Relaxed structures from a DFT study of cleavage through a sheet of Si on Ge sites in the (100) plane of Ge (Fd-3m); 1.55 Si per nm² or 1 per 4 primitive cells of the plane, neutral cell, cut between atomic planes 1.42 Å apart

They can include metastable forms, forms that only their symmetry keeps from distorting, and reference structures, such as a clean host or a free molecule. Many lattices were held, and may come from another functional. Learned potentials proposed many of the starting structures, and made any amorphous part.

A slab (12 Ge atoms), relaxed in r2SCAN with the first 4 atoms held:
12
Lattice="4.017 0 0 0 4.017 0 0 0 28.1" pbc="T T F"
Ge 0 2.009 11.931
Ge 0 0 13.351
Ge 2.009 0 14.771
Ge 2.009 2.009 16.192
Ge 0 2.009 6.223
Ge 0 0 7.675
Ge 2.009 0 9.091
Ge 2.009 2.009 10.514
Ge 0 2.009 17.608
Ge 0 0 19.032
Ge 2.009 0 20.448
Ge 2.009 2.009 21.9

A slab (12 Ge atoms, net moment 1.1 μB), relaxed in r2SCAN with the first 4 atoms held:
12
Lattice="4.017 0 0 0 4.017 0 0 0 28.1" pbc="T T F"
Ge 0 2.009 11.931
Ge 0 0 13.351
Ge 2.009 0 14.771
Ge 2.009 2.009 16.192
Ge 0 2.009 6.177
Ge 0 0 7.667
Ge 2.009 0 9.088
Ge 2.009 2.009 10.517
Ge 0 2.009 17.606
Ge 0 0 19.035
Ge 2.009 0 20.456
Ge 2.009 2.009 21.946

A slab (12 Ge atoms), relaxed in r2SCAN with the first 4 atoms held:
12
Lattice="4.017 0 0 0 4.017 0 0 0 28.1" pbc="T T F"
Ge 0.001 2.01 11.93
Ge 0.001 0.002 13.351
Ge 2.009 0.002 14.771
Ge 2.009 2.01 16.191
Ge 0.835 2.01 6.43
Ge 4.008 0.002 7.622
Ge 2.033 0.002 9.092
Ge 2.009 2.01 10.515
Ge 0.001 2.01 17.606
Ge 3.994 0.002 19.029
Ge 2.019 0.002 20.499
Ge 1.174 2.01 21.691

A slab (48 Ge atoms), relaxed in r2SCAN with the first 16 atoms held:
48
Lattice="8.0341 0 0 0 8.0341 0 0 0 28.1" pbc="T T F"
Ge 0 2.009 11.931
Ge 4.017 2.009 11.931
Ge 0 6.026 11.931
Ge 4.017 6.026 11.931
Ge 0 0.001 13.351
Ge 4.017 0.001 13.351
Ge 0 4.018 13.351
Ge 4.017 4.018 13.351
Ge 2.008 0.001 14.771
Ge 6.025 0.001 14.771
Ge 2.008 4.018 14.771
Ge 6.025 4.018 14.771
Ge 2.008 2.009 16.191
Ge 6.025 2.009 16.191
Ge 2.008 6.026 16.191
Ge 6.025 6.026 16.191
Ge 0.775 2.009 6.381
Ge 4.792 2.009 6.381
Ge 0.775 6.026 6.381
Ge 4.792 6.026 6.381
Ge 4.007 0.001 7.612
Ge 8.024 0.001 7.612
Ge 4.007 4.018 7.612
Ge 8.024 4.018 7.612
Ge 2.023 0.001 9.079
Ge 6.04 0.001 9.079
Ge 2.023 4.018 9.079
Ge 6.04 4.018 9.079
Ge 2.01 2.009 10.506
Ge 6.027 2.009 10.506
Ge 2.01 6.026 10.506
Ge 6.027 6.026 10.506
Ge 4.015 2.009 17.617
Ge 8.032 2.009 17.617
Ge 4.015 6.026 17.617
Ge 8.032 6.026 17.617
Ge 4.002 0.001 19.043
Ge 8.019 0.001 19.043
Ge 4.002 4.018 19.043
Ge 8.019 4.018 19.043
Ge 2.018 0.001 20.51
Ge 6.035 0.001 20.51
Ge 2.018 4.018 20.51
Ge 6.035 4.018 20.51
Ge 1.233 2.009 21.741
Ge 5.25 2.009 21.741
Ge 1.233 6.026 21.741
Ge 5.25 6.026 21.741

A slab (48 Ge atoms), relaxed in r2SCAN with the first 16 atoms held:
48
Lattice="8.0341 0 0 0 8.0341 0 0 0 28.1" pbc="T T F"
Ge 4.016 2.009 11.931
Ge 8.033 2.009 11.931
Ge 4.016 6.026 11.931
Ge 8.033 6.026 11.931
Ge 4.016 0.001 13.351
Ge 8.033 0.001 13.351
Ge 4.016 4.018 13.351
Ge 8.033 4.018 13.351
Ge 2.007 0.001 14.771
Ge 6.024 0.001 14.771
Ge 2.007 4.018 14.771
Ge 6.024 4.018 14.771
Ge 2.007 2.009 16.191
Ge 6.024 2.009 16.191
Ge 2.007 6.026 16.191
Ge 6.024 6.026 16.191
Ge 4.644 2.017 6.004
Ge 7.405 6.043 6
Ge 7.05 2.028 6.824
Ge 5.001 6.037 6.824
Ge 4.09 0.131 7.608
Ge 4.094 3.903 7.61
Ge 7.96 4.159 7.605
Ge 7.952 7.925 7.613
Ge 2.007 0.002 8.972
Ge 2.009 4.02 8.971
Ge 6.025 4.006 9.186
Ge 6.023 8.022 9.187
Ge 1.999 2.01 10.443
Ge 2.013 6.027 10.443
Ge 6.014 1.999 10.574
Ge 6.035 6.016 10.575
Ge 4.005 2.006 17.547
Ge 4.025 6.022 17.547
Ge 8.026 2.007 17.679
Ge 0.007 6.024 17.68
Ge 4.017 4.014 18.937
Ge 4.016 8.031 18.932
Ge 8.03 -0.001 19.152
Ge 8.032 4.016 19.153
Ge 2.084 0.121 20.511
Ge 2.083 3.892 20.514
Ge 5.949 4.141 20.518
Ge 5.945 7.914 20.512
Ge 5.035 2.012 21.302
Ge 2.992 6.024 21.302
Ge 2.632 2.006 22.118
Ge 5.396 6.028 22.119

A slab (47 Ge and 1 Si atoms), relaxed in r2SCAN with the first 16 atoms held:
48
Lattice="8.0341 0 0 0 8.0341 0 0 0 28.1" pbc="T T F"
Ge 0.001 2.009 11.931
Ge 4.018 2.009 11.931
Ge 0.001 6.026 11.931
Ge 4.018 6.026 11.931
Ge 0.001 0.001 13.351
Ge 4.018 0.001 13.351
Ge 0.001 4.018 13.351
Ge 4.018 4.018 13.351
Ge 2.009 0.001 14.771
Ge 6.026 0.001 14.771
Ge 2.009 4.018 14.771
Ge 6.026 4.018 14.771
Ge 2.009 2.009 16.192
Ge 6.026 2.009 16.192
Ge 2.009 6.026 16.192
Ge 6.026 6.026 16.192
Ge 4.649 2.009 6.002
Ge 7.416 6.026 6.004
Ge 7.053 2.009 6.82
Ge 5.011 6.026 6.819
Ge 4.101 0.123 7.61
Ge 4.101 3.895 7.61
Ge 7.963 4.139 7.61
Ge 7.963 7.913 7.61
Ge 2.015 0 8.971
Ge 2.015 4.018 8.971
Ge 6.032 0.001 9.188
Ge 6.032 4.018 9.188
Ge 2.003 2.009 10.443
Ge 2.018 6.026 10.443
Ge 6.015 2.009 10.576
Ge 6.036 6.026 10.575
Ge 8.026 2.009 17.527
Ge 0.012 6.026 17.556
Ge 4.007 2.009 17.69
Ge 4.024 6.026 17.684
Ge 8.024 0.02 18.924
Ge 8.024 3.998 18.924
Ge 4.023 4.021 19.166
Ge 4.023 8.031 19.166
Ge 6.114 0.14 20.528
Ge 6.114 3.878 20.528
Ge 1.916 4.134 20.504
Ge 1.916 7.919 20.504
Ge 7.049 6.026 21.254
Ge 1.019 2.009 21.365
Si 1.32 6.026 21.935
Ge 6.629 2.009 22.162

A slab (47 Ge and 1 Si atoms), relaxed in r2SCAN with the first 16 atoms held:
48
Lattice="8.0341 0 0 0 8.0341 0 0 0 28.1" pbc="T T F"
Ge 0.001 2.009 11.931
Ge 4.018 2.009 11.931
Ge 0.001 6.026 11.931
Ge 4.018 6.026 11.931
Ge 0.001 0 13.351
Ge 4.018 0 13.351
Ge 0.001 4.017 13.351
Ge 4.018 4.017 13.351
Ge 2.009 0 14.771
Ge 6.026 0 14.771
Ge 2.009 4.017 14.771
Ge 6.026 4.017 14.771
Ge 2.009 2.009 16.192
Ge 6.026 2.009 16.192
Ge 2.009 6.026 16.192
Ge 6.026 6.026 16.192
Ge 4.643 2.009 6.001
Ge 7.407 6.026 6.003
Ge 7.046 2.009 6.819
Ge 5.002 6.026 6.821
Ge 4.092 0.124 7.608
Ge 4.092 3.894 7.608
Ge 7.956 4.139 7.609
Ge 7.956 7.912 7.609
Ge 2.008 0 8.971
Ge 2.008 4.017 8.971
Ge 6.024 0 9.186
Ge 6.024 4.017 9.186
Ge 2.002 2.009 10.443
Ge 2.015 6.026 10.443
Ge 6.015 2.009 10.575
Ge 6.036 6.026 10.575
Ge 4.025 2.009 17.551
Ge 0.007 6.026 17.557
Ge 8.03 2.009 17.675
Ge 4.01 6.026 17.668
Ge 3.999 0.085 19.042
Ge 3.999 3.932 19.042
Ge 8.008 4.102 19.054
Ge 8.008 7.949 19.054
Ge 6.025 0.069 20.532
Ge 6.025 3.948 20.532
Ge 2.021 4.108 20.513
Ge 2.021 7.943 20.513
Si 5.029 6.026 21.198
Ge 1.018 2.009 21.322
Ge 2.7 6.026 22.04
Ge 6.604 2.009 22.102

A slab (47 Ge and 1 Si atoms), relaxed in r2SCAN with the first 16 atoms held:
48
Lattice="8.0341 0 0 0 8.0341 0 0 0 28.1" pbc="T T F"
Ge 0 2.009 11.931
Ge 4.017 2.009 11.931
Ge 0 6.026 11.931
Ge 4.017 6.026 11.931
Ge 0 0 13.351
Ge 4.017 0 13.351
Ge 0 4.018 13.351
Ge 4.017 4.018 13.351
Ge 2.009 0 14.771
Ge 6.026 0 14.771
Ge 2.009 4.018 14.771
Ge 6.026 4.018 14.771
Ge 2.009 2.009 16.192
Ge 6.026 2.009 16.192
Ge 2.009 6.026 16.192
Ge 6.026 6.026 16.192
Ge 4.643 2.002 6.001
Ge 7.406 6.019 6.003
Ge 7.049 2.003 6.819
Ge 5.001 6.019 6.82
Ge 4.092 0.116 7.608
Ge 4.091 3.888 7.607
Ge 7.958 4.134 7.608
Ge 7.956 7.906 7.609
Ge 2.009 4.014 8.971
Ge 2.008 8.031 8.971
Ge 6.024 4.013 9.185
Ge 6.023 8.03 9.186
Ge 2 2.006 10.443
Ge 2.014 6.023 10.443
Ge 6.016 2.005 10.574
Ge 6.036 6.022 10.574
Ge 4.004 2.011 17.547
Ge 4.029 6.028 17.54
Ge 8.029 2.013 17.679
Ge 0.008 6.03 17.686
Ge 4.016 4.024 18.93
Ge 4.016 8.032 18.93
Ge 8.024 0.009 19.159
Ge 8.024 4.018 19.158
Ge 2.087 0.127 20.508
Ge 2.089 3.907 20.507
Ge 5.941 4.114 20.533
Ge 5.94 7.956 20.532
Si 5.018 2.019 21.202
Ge 2.984 6.035 21.31
Ge 2.717 2.017 22.074
Ge 5.398 6.035 22.125

A periodic cell of the crystal with a sheet of the guest (Ge47Si), relaxed in r2SCAN with its height free:
{"group": "P-4m2", "cell": {"a": 8.034, "c": 17.016}, "sites": [["Ge", "1d", 0, 0, 0.5], ["Ge", "2e", 0, 0, 0.1677], ["Ge", "2f", 0.5, 0.5, 0.1666], ["Ge", "2g", 0, 0.5, 0.1668], ["Ge", "2g", 0, 0.5, 0.5], ["Ge", "2g", 0, 0.5, 0.8332], ["Ge", "4h", 0.2497, 0.2497, 0], ["Ge", "4j", 0, 0.2496, 0.0837], ["Ge", "4j", 0, 0.2501, 0.4167], ["Ge", "4j", 0, 0.2509, 0.7492], ["Ge", "4k", 0.2498, 0.5, 0.9167], ["Ge", "4k", 0.2501, 0.5, 0.2501], ["Ge", "4k", 0.2537, 0.5, 0.5818], ["Ge", "8l", 0.2506, 0.2507, 0.6661], ["Si", "1c", 0.5, 0.5, 0.5]]}
